According to DFT-r2SCAN, CoFe4Sb4 (I4/m) has an electronic DOS in a window of about ±0.4 eV centered on the Fermi energy of 0.620 states/eV per atom, a spin polarisation of the electronic states near the Fermi level of -34.76 % and a largest on-site spin moment of 2.543 Bohr magnetons.
According to HSE03, a (0001) slab of Co3Ta (P6_3/mmc) (film 4.1 angstroms in thickness) has a calculated band-gap energy of 0.00 eV.
According to DFT-PBEsol, a substitutional Si impurity at the As site (9-fold site) in As4Rh6Sr (P-6m2) (1/12 substitution) has a substitutional energy of -1.29 eV.
At the MACE-MPA-0 (machine-learned potential) level, the (010) surface of Pd3Sb2 (Ibam) (21.7 Å film) shows a γ_surf of 0.43 J m⁻².